Calculated properties

Formula, Space group, Case, Functional, Remark, Substitution energy [eV]
Al3PAsSb, "C222_1, #20", "Ga(Al) center (next to 2 P and 2 Sb), 1 out of 12", DFT-PBEsol, -, 0.18
AgZr2S4, "I4_1/amd, #141", "Sc(Zr) center, 1 out of 8", DFT-PBEsol, -, -0.76
Cu2CoLa8, "C2/m, #12", "Cd(Cu) center, 1 out of 6", DFT-PBEsol, -, -0.04
Sn2Rh2Sr, "Cmme, #67", "In(Sn) center (5-fold site), 1 out of 12", DFT-PBEsol, -, 0.62
TaAs, "I4_1md, #109", "vanadium substitutional on tantalum, 1 out of 18", DFT-r2SCAN, -, 0.39
purple plague (Al2Au), "Fm-3m, #225", "Pb(Au) center, 1 out of 16", PET-OMat-S (machine-learned potential), -, 2.44
Ti3AlC, R-3m, "Cd substituting for Al, 1 in 7", PET-MAD-S 1.6 (machine-learned potential), -, 0.71
IrCa4, "Pm-3m, #221", "Co(Ir) center, 1 out of 8", PET-OMat-S (machine-learned potential), -, 1.55
WNbTa2S8, "P3m1, #156", "Se(S) center (site 4 of 8), 1 out of 32", r2SCAN+rVV10, -, 0.49
Mo2VTiN4, "P-6m2, #187", "F(N) center (next to 3 Mo and 3 V), 1 out of 16", DFT-r2SCAN, -, 0.03
AlB2-type VB2, -, "Mo(V) center, 1 out of 8", DFT-PBEsol, -, 1.39
Cr5MgSe8, "I-4m2, #119", "S(Se) center (next to 4 Cr), 1 out of 16", DFT-r2SCAN, -, -0.27
Cu2LuO4, "I4_1/a, #88", "Cd(Cu) center, 1 out of 8", AM05, doubtful: it includes the strain energy of another functional's geometry, -0.32
CoNbSi, "P4/nmm, #129", "Ga(Si) center, 1 out of 8", DFT-r2SCAN, -, 1.26
InGa5P4As2, C222, "Sn substituting for Ga (site 1 of 3), 1 in 10", DFT-PBEsol, doubtful, 1.38
Rh2O3(II)-type Fe2O3, "Pbcn, #60", "Zn(Fe) center, 1 out of 16", DFT-PBEsol, doubtful, 0.03